Calculated properties

When SiMe3(NMe2) adsorbed on fluorinated monoclinic HfO2(-111), with 18.3 F per nm² (coverage 0.76 per nm², intact) is calculated with r2SCAN+rVV10 (remark: the surface is metastable, as it has a lower form; a bond of the surface opens), the shortest N(adsorbate)-Hf(surface) bond length is 2.28 Å, the largest change in Si-N bond length on adsorption is 0.113 Å, the largest change in C-N bond length on adsorption is 0.048 Å and the largest change in Si-C bond length on adsorption is -0.021 Å.